Task: estimate the DFT (r2SCAN) result for an In atom (bonded to 5 O; 3.90 Å from the defect) at an O vacancy holding one H (charge +1; as H on metal; the missing O was bonded to 1 Ga and 2 Zn; nearest metals Ga at 1.6 Å, Zn at 2.0 Å, Zn at 2.1 Å, Zn at 3.4 Å and Ga at 3.6 Å) in a-InGaZnO$_4$ at a low density of 5.24 g/cm³ (remark: such values missed their lab check, which had only other elements; a learned potential made the glass).
Answer: quadrupole coupling C_Q of ¹¹⁵In -162 MHz and field-gradient asymmetry η 0.54

Task: estimate the DFT (r2SCAN) result for an In atom (bonded to 6 O; 2.58 Å from the defect) at an O vacancy holding two H (charge +2; as one H on metal and a hydroxyl; the missing O was bonded to 1 In and 2 Ga; nearest metals Ga at 1.6 Å, Ga at 2.0 Å, In at 2.6 Å, Ga at 3.2 Å and Ga at 3.3 Å) in amorphous In-Ga-Zn oxide (In:Ga:Zn = 1:4:1) (remark: such values missed their lab check, which had only other elements; a learned potential made the glass).
Answer: quadrupole coupling C_Q of ¹¹⁵In 231 MHz and field-gradient asymmetry η 0.18

Task: estimate the DFT (r2SCAN) result for an In atom (bonded to 5 O; 2.09 Å from the defect) at an O vacancy (charge +2; the missing O was bonded to 4 In; nearest metals In at 2.1 Å, In at 2.3 Å, In at 2.7 Å, In at 2.9 Å and In at 3.2 Å) in amorphous phase of In-Ga-Zn-O with 10:1:1 cation stoichiometry (remark: such values missed their lab check, which had only other elements; a learned potential made the glass).
Answer: quadrupole coupling C_Q of ¹¹⁵In 295 MHz and field-gradient asymmetry η 0.56

Q: What does LAK on r2SCAN geometries give for an In atom (bonded to 6 O; 3.15 Å from the defect) at interstitial H (charge +1; as a hydroxyl; nearest metals In at 2.5 Å, In at 2.6 Å, In at 2.8 Å, Ga at 3.1 Å and In at 3.1 Å) in amorphous phase of In-Ga-Zn-O with 4:1:1 cation stoichiometry (remark: such values missed their lab check, which had only other elements; a learned potential made the glass)?
A: The quadrupole coupling C_Q of ¹¹⁵In is -255 MHz.

Q: What does LAK on r2SCAN geometries give for an In atom (with a share of the trapped electrons; neighbours O at 2.08, 2.12, 2.31 and 2.39 Å; nearest metal In at 2.80 Å; 1.97 Å from the defect) at an O vacancy (charge 0; the missing O was bonded to 4 In; nearest metals In at 1.8 Å, In at 2.0 Å, In at 2.6 Å, In at 3.0 Å and In at 3.7 Å) in amorphous In2O3 (remark: such values missed their lab check, which had only other elements; a learned potential made the glass; it may ionize in a larger cell)?
A: The quadrupole coupling C_Q of ¹¹⁵In is 298 MHz and the field-gradient asymmetry η is 0.42.

Q: What does LAK on r2SCAN geometries give for an In atom (bonded to 5 O; 3.54 Å from the defect) at an O vacancy (charge +2; the missing O was bonded to 4 In; nearest metals In at 2.3 Å, In at 2.3 Å, In at 2.5 Å, In at 3.0 Å and In at 3.2 Å) in amorphous In-Ga oxide (In:Ga = 3:1) (remark: such values missed their lab check, which had only other elements; a learned potential made the glass; includes a lasting rearrangement of the glass)?
A: The quadrupole coupling C_Q of ¹¹⁵In is 164 MHz.